Simulation summary

With HSE06 + spin-orbit coupling, we obtain for hole carriers in triclinic BaAgF5 [No. 2] a Seebeck coefficient at 600 K (doping 1e+18 per cm³) of 783 μV/K, a Seebeck coefficient at 600 K (doping 1e+19 per cm³) of 584 μV/K, a Seebeck coefficient at 600 K (doping 1e+20 per cm³) of 386 μV/K and a Seebeck coefficient at 600 K (doping 1e+21 per cm³) of 183 μV/K.
Calculations on CB electrons in orthorhombic In3AlF6 [No. 69] with HSE06 + spin-orbit coupling yield a Seebeck coefficient at 600 K (doping 1e+18 per cm³) of -645 μV/K, a Seebeck coefficient at 600 K (doping 1e+19 per cm³) of -447 μV/K, a Seebeck coefficient at 600 K (doping 1e+20 per cm³) of -251 μV/K and a Seebeck coefficient at 600 K (doping 1e+21 per cm³) of -80 μV/K.
Calculations on electrons in Cu2AuAsSe4 [I-42m] with r2SCAN + spin-orbit coupling (remark: The undoped crystal's own electrons and holes change the coefficient by 10 μV/K or more up to 10²⁰ per cm³ at 300 K, up to 10²¹ at 600 K and up to 10²¹ at 900 K, and the second set's often at heavier doping and lower temperature too. Those values, of which some even have their sign reversed, hang on the overlap, and on giving electrons and holes the same relaxation time. r2SCAN can close a real gap) yield a Seebeck coefficient at 600 K (doping 1e+18 per cm³) of 36 μV/K, a Seebeck coefficient at 600 K (doping 1e+19 per cm³) of 35 μV/K, a Seebeck coefficient at 600 K (doping 1e+20 per cm³) of 29 μV/K and a Seebeck coefficient at 600 K (doping 1e+21 per cm³) of -31 μV/K.
With HSE06 + spin-orbit coupling, we obtain for CB electrons in monoclinic iridium(III) bromide [No. 12] a Seebeck coefficient at 600 K (doping 1e+18 per cm³) of -773 μV/K, a Seebeck coefficient at 600 K (doping 1e+19 per cm³) of -574 μV/K, a Seebeck coefficient at 600 K (doping 1e+20 per cm³) of -377 μV/K and a Seebeck coefficient at 600 K (doping 1e+21 per cm³) of -189 μV/K.
Calculations on hole carriers in orthorhombic Ba2PdO3 [No. 71] with r2SCAN + spin-orbit coupling (remark: The undoped crystal's own electrons and holes change the coefficient by 10 μV/K or more up to 10¹⁸ per cm³ at 300 K, up to 10²⁰ at 600 K and up to 10²⁰ at 900 K, and the second set's often at heavier doping and lower temperature too. Those values, of which some even have their sign reversed, hang on the gap, and on giving electrons and holes the same relaxation time. r2SCAN usually makes a gap too narrow. HSE06 gives these bands a gap of 1.70 eV) yield a Seebeck coefficient at 600 K (doping 1e+18 per cm³) of -238 μV/K, a Seebeck coefficient at 600 K (doping 1e+19 per cm³) of -140 μV/K, a Seebeck coefficient at 600 K (doping 1e+20 per cm³) of 256 μV/K and a Seebeck coefficient at 600 K (doping 1e+21 per cm³) of 122 μV/K.
Calculations on electrons in SrCl2·2H2O [C2/c] with HSE06 + spin-orbit coupling yield a Seebeck coefficient at 600 K (doping 1e+18 per cm³) of -465 μV/K, a Seebeck coefficient at 600 K (doping 1e+19 per cm³) of -270 μV/K and a Seebeck coefficient at 600 K (doping 1e+20 per cm³) of -104 μV/K.
With HSE06 + spin-orbit coupling, we obtain for electrons in Na2SnTeO6 [P21/c] a Seebeck coefficient at 600 K (doping 1e+18 per cm³) of -477 μV/K, a Seebeck coefficient at 600 K (doping 1e+19 per cm³) of -282 μV/K and a Seebeck coefficient at 600 K (doping 1e+20 per cm³) of -113 μV/K.
With HSE06 + spin-orbit coupling, we obtain for hole carriers in cubic ScCu4In [No. 216] a Seebeck coefficient at 600 K (doping 1e+18 per cm³) of 29 μV/K, a Seebeck coefficient at 600 K (doping 1e+19 per cm³) of 30 μV/K, a Seebeck coefficient at 600 K (doping 1e+20 per cm³) of 46 μV/K and a Seebeck coefficient at 600 K (doping 1e+21 per cm³) of 98 μV/K.
Calculations on CB electrons in hexagonal YAl3C3 [No. 194] with r2SCAN + spin-orbit coupling (remark: The undoped crystal's own electrons and holes change the coefficient by 10 μV/K or more up to 10¹⁸ per cm³ at 300 K, up to 10¹⁹ at 600 K and up to 10²⁰ at 900 K, and the second set's often at heavier doping and lower temperature too. Those values hang on the gap, and on giving electrons and holes the same relaxation time. r2SCAN usually makes a gap too narrow. HSE06 gives these bands a gap of 0.60 eV) yield a Seebeck coefficient at 600 K (doping 1e+18 per cm³) of -107 μV/K, a Seebeck coefficient at 600 K (doping 1e+19 per cm³) of -262 μV/K, a Seebeck coefficient at 600 K (doping 1e+20 per cm³) of -184 μV/K and a Seebeck coefficient at 600 K (doping 1e+21 per cm³) of -61 μV/K.
With r2SCAN + spin-orbit coupling, we obtain for hole carriers in orthorhombic potassium peroxide [No. 64] (remark: The holes are so heavy that they may hop rather than move in bands, which the calculation assumes) a Seebeck coefficient at 600 K (doping 1e+18 per cm³) of 887 μV/K, a Seebeck coefficient at 600 K (doping 1e+19 per cm³) of 688 μV/K, a Seebeck coefficient at 600 K (doping 1e+20 per cm³) of 490 μV/K and a Seebeck coefficient at 600 K (doping 1e+21 per cm³) of 292 μV/K.
With r2SCAN + spin-orbit coupling, we obtain for hole carriers in triclinic YPSe3S [No. 2] a Seebeck coefficient at 600 K (doping 1e+18 per cm³) of 704 μV/K, a Seebeck coefficient at 600 K (doping 1e+19 per cm³) of 506 μV/K, a Seebeck coefficient at 600 K (doping 1e+20 per cm³) of 310 μV/K and a Seebeck coefficient at 600 K (doping 1e+21 per cm³) of 136 μV/K.
Calculations on holes in RbCa2Ta3O10 [P4/mmm] with HSE06 + spin-orbit coupling yield a Seebeck coefficient at 600 K (doping 1e+18 per cm³) of 789 μV/K, a Seebeck coefficient at 600 K (doping 1e+19 per cm³) of 590 μV/K, a Seebeck coefficient at 600 K (doping 1e+20 per cm³) of 391 μV/K and a Seebeck coefficient at 600 K (doping 1e+21 per cm³) of 188 μV/K.
Calculations on CB electrons in monoclinic tantalum pentoxide [No. 12] with HSE06 + spin-orbit coupling yield a Seebeck coefficient at 600 K (doping 1e+18 per cm³) of -571 μV/K, a Seebeck coefficient at 600 K (doping 1e+19 per cm³) of -376 μV/K, a Seebeck coefficient at 600 K (doping 1e+20 per cm³) of -201 μV/K and a Seebeck coefficient at 600 K (doping 1e+21 per cm³) of -91 μV/K.
Calculations on hole carriers in monoclinic lithium fluorosulfonate [No. 12] with r2SCAN + spin-orbit coupling (remark: The holes are so heavy that they may hop rather than move in bands, which the calculation assumes) yield a Seebeck coefficient at 600 K (doping 1e+18 per cm³) of 810 μV/K, a Seebeck coefficient at 600 K (doping 1e+19 per cm³) of 612 μV/K, a Seebeck coefficient at 600 K (doping 1e+20 per cm³) of 414 μV/K and a Seebeck coefficient at 600 K (doping 1e+21 per cm³) of 217 μV/K.
Calculations on hole carriers in gamma-calcium sulfate [No. 181] with r2SCAN + spin-orbit coupling yield a Seebeck coefficient at 600 K (doping 1e+18 per cm³) of 759 μV/K, a Seebeck coefficient at 600 K (doping 1e+19 per cm³) of 561 μV/K, a Seebeck coefficient at 600 K (doping 1e+20 per cm³) of 364 μV/K and a Seebeck coefficient at 600 K (doping 1e+21 per cm³) of 173 μV/K.
With r2SCAN + spin-orbit coupling, we obtain for hole carriers in monoclinic InAlF4 [No. 15] a Seebeck coefficient at 600 K (doping 1e+18 per cm³) of 658 μV/K, a Seebeck coefficient at 600 K (doping 1e+19 per cm³) of 460 μV/K, a Seebeck coefficient at 600 K (doping 1e+20 per cm³) of 262 μV/K and a Seebeck coefficient at 600 K (doping 1e+21 per cm³) of 78 μV/K.
With r2SCAN + spin-orbit coupling, we obtain for electrons in NbIrS4 [Pmn21] (remark: The undoped crystal's own electrons and holes change the coefficient by 10 μV/K or more up to 10¹⁸ per cm³ at 300 K, up to 10¹⁹ at 600 K and up to 10²⁰ at 900 K, and the second set's often at heavier doping and lower temperature too. Those values hang on the gap, and on giving electrons and holes the same relaxation time. r2SCAN usually makes a gap too narrow. HSE06 gives these bands a gap of 0.85 eV) a Seebeck coefficient at 600 K (doping 1e+18 per cm³) of -166 μV/K, a Seebeck coefficient at 600 K (doping 1e+19 per cm³) of -288 μV/K, a Seebeck coefficient at 600 K (doping 1e+20 per cm³) of -293 μV/K and a Seebeck coefficient at 600 K (doping 1e+21 per cm³) of -110 μV/K.
Calculations on hole carriers in rhombohedral MgCdTe2 [No. 160] with HSE06 + spin-orbit coupling yield a Seebeck coefficient at 600 K (doping 1e+18 per cm³) of 574 μV/K, a Seebeck coefficient at 600 K (doping 1e+19 per cm³) of 379 μV/K, a Seebeck coefficient at 600 K (doping 1e+20 per cm³) of 201 μV/K and a Seebeck coefficient at 600 K (doping 1e+21 per cm³) of 65 μV/K.
With HSE06 + spin-orbit coupling, we obtain for hole carriers in orthorhombic Ca3PbH2 [No. 63] a Seebeck coefficient at 600 K (doping 1e+18 per cm³) of -3 μV/K, a Seebeck coefficient at 600 K (doping 1e+19 per cm³) of 263 μV/K, a Seebeck coefficient at 600 K (doping 1e+20 per cm³) of 146 μV/K and a Seebeck coefficient at 600 K (doping 1e+21 per cm³) of 85 μV/K.
With r2SCAN + spin-orbit coupling, we obtain for electrons in Ca3LaP2N [Immm] (remark: The undoped crystal's own electrons and holes change the coefficient by 10 μV/K or more up to 10¹⁸ per cm³ at 900 K, and the second set's often at heavier doping and lower temperature too. Those values hang on the gap, and on giving electrons and holes the same relaxation time. r2SCAN usually makes a gap too narrow. HSE06 gives these bands a gap of 1.41 eV) a Seebeck coefficient at 600 K (doping 1e+18 per cm³) of -489 μV/K, a Seebeck coefficient at 600 K (doping 1e+19 per cm³) of -295 μV/K, a Seebeck coefficient at 600 K (doping 1e+20 per cm³) of -128 μV/K and a Seebeck coefficient at 600 K (doping 1e+21 per cm³) of -58 μV/K.
With HSE06 + spin-orbit coupling, we obtain for CB electrons in cubic MoZn7 [No. 225] a Seebeck coefficient at 600 K (doping 1e+18 per cm³) of 3 μV/K, a Seebeck coefficient at 600 K (doping 1e+19 per cm³) of 3 μV/K, a Seebeck coefficient at 600 K (doping 1e+20 per cm³) of 3 μV/K and a Seebeck coefficient at 600 K (doping 1e+21 per cm³) of 4 μV/K.
Calculations on CB electrons in lautite (CuAsS) with r2SCAN + spin-orbit coupling (remark: The undoped crystal's own electrons and holes change the coefficient by 10 μV/K or more up to 10¹⁹ per cm³ at 300 K, up to 10²⁰ at 600 K and up to 10²⁰ at 900 K, and the second set's often at heavier doping and lower temperature too. Those values hang on the overlap, and on giving electrons and holes the same relaxation time. r2SCAN can close a real gap. HSE06 gives these bands a gap of 0.57 eV) yield a Seebeck coefficient at 600 K (doping 1e+18 per cm³) of -69 μV/K, a Seebeck coefficient at 600 K (doping 1e+19 per cm³) of -90 μV/K, a Seebeck coefficient at 600 K (doping 1e+20 per cm³) of -168 μV/K and a Seebeck coefficient at 600 K (doping 1e+21 per cm³) of -70 μV/K.
With HSE06 + spin-orbit coupling, we obtain for hole carriers in orthorhombic strontium orthogermanate [No. 70] a Seebeck coefficient at 600 K (doping 1e+18 per cm³) of 781 μV/K, a Seebeck coefficient at 600 K (doping 1e+19 per cm³) of 583 μV/K, a Seebeck coefficient at 600 K (doping 1e+20 per cm³) of 384 μV/K and a Seebeck coefficient at 600 K (doping 1e+21 per cm³) of 186 μV/K.
Calculations on hole carriers in trigonal Li3PrBi2 [No. 164] with hybrid DFT (HSE06) yield a Seebeck coefficient at 600 K (doping 1e+18 per cm³) of -4 μV/K, a Seebeck coefficient at 600 K (doping 1e+19 per cm³) of 17 μV/K and a Seebeck coefficient at 600 K (doping 1e+20 per cm³) of 84 μV/K.
Calculations on hole carriers in Zr2InC MAX phase with HSE06 + spin-orbit coupling yield a Seebeck coefficient at 600 K (doping 1e+18 per cm³) of 2 μV/K, a Seebeck coefficient at 600 K (doping 1e+19 per cm³) of 2 μV/K, a Seebeck coefficient at 600 K (doping 1e+20 per cm³) of 2 μV/K and a Seebeck coefficient at 600 K (doping 1e+21 per cm³) of 5 μV/K.
With r2SCAN + spin-orbit coupling, we obtain for holes in Cu2SiO3 [Imm2] (remark: The undoped crystal's own electrons and holes change the coefficient by 10 μV/K or more up to 10¹⁸ per cm³ at 600 K and up to 10¹⁹ at 900 K, and the second set's often at heavier doping and lower temperature too. Those values, of which some even have their sign reversed, hang on the gap, and on giving electrons and holes the same relaxation time. r2SCAN usually makes a gap too narrow. HSE06 gives these bands a gap of 2.34 eV; The holes are so heavy that they may hop rather than move in bands, which the calculation assumes) a Seebeck coefficient at 600 K (doping 1e+18 per cm³) of 825 μV/K, a Seebeck coefficient at 600 K (doping 1e+19 per cm³) of 651 μV/K, a Seebeck coefficient at 600 K (doping 1e+20 per cm³) of 453 μV/K and a Seebeck coefficient at 600 K (doping 1e+21 per cm³) of 257 μV/K.
With HSE06 + spin-orbit coupling, we obtain for CB electrons in triclinic Sr2MoO5 [No. 1] a Seebeck coefficient at 600 K (doping 1e+18 per cm³) of -776 μV/K, a Seebeck coefficient at 600 K (doping 1e+19 per cm³) of -578 μV/K, a Seebeck coefficient at 600 K (doping 1e+20 per cm³) of -380 μV/K and a Seebeck coefficient at 600 K (doping 1e+21 per cm³) of -186 μV/K.
Calculations on hole carriers in cubic Mg3CdSe4 [No. 215] with r2SCAN + spin-orbit coupling yield a Seebeck coefficient at 600 K (doping 1e+18 per cm³) of 695 μV/K, a Seebeck coefficient at 600 K (doping 1e+19 per cm³) of 497 μV/K, a Seebeck coefficient at 600 K (doping 1e+20 per cm³) of 303 μV/K and a Seebeck coefficient at 600 K (doping 1e+21 per cm³) of 139 μV/K.
With r2SCAN + spin-orbit coupling, we obtain for CB electrons in orthorhombic CsLuCdTe3 [No. 63] a Seebeck coefficient at 600 K (doping 1e+18 per cm³) of -572 μV/K, a Seebeck coefficient at 600 K (doping 1e+19 per cm³) of -374 μV/K, a Seebeck coefficient at 600 K (doping 1e+20 per cm³) of -184 μV/K and a Seebeck coefficient at 600 K (doping 1e+21 per cm³) of -56 μV/K.
Calculations on CB electrons in monoclinic NaGaCr2O8 [No. 12] with r2SCAN + spin-orbit coupling yield a Seebeck coefficient at 600 K (doping 1e+18 per cm³) of -764 μV/K, a Seebeck coefficient at 600 K (doping 1e+19 per cm³) of -566 μV/K, a Seebeck coefficient at 600 K (doping 1e+20 per cm³) of -368 μV/K and a Seebeck coefficient at 600 K (doping 1e+21 per cm³) of -176 μV/K.
With HSE06 + spin-orbit coupling, we obtain for CB electrons in cubic CaPd3Ti4O12 [No. 204] a Seebeck coefficient at 600 K (doping 1e+18 per cm³) of -783 μV/K, a Seebeck coefficient at 600 K (doping 1e+19 per cm³) of -585 μV/K, a Seebeck coefficient at 600 K (doping 1e+20 per cm³) of -388 μV/K and a Seebeck coefficient at 600 K (doping 1e+21 per cm³) of -201 μV/K.
With r2SCAN + spin-orbit coupling, we obtain for CB electrons in rhombohedral Ba2CaB6O12 [No. 167] a Seebeck coefficient at 600 K (doping 1e+18 per cm³) of -512 μV/K, a Seebeck coefficient at 600 K (doping 1e+19 per cm³) of -316 μV/K and a Seebeck coefficient at 600 K (doping 1e+20 per cm³) of -138 μV/K.